1. LiAlH$_{4}$ (lithium aluminum hydride) (Pnma, no. 62): r2SCAN mass of H$_{2}$ liberated in step 1 per unit mass of starting material 5.31 %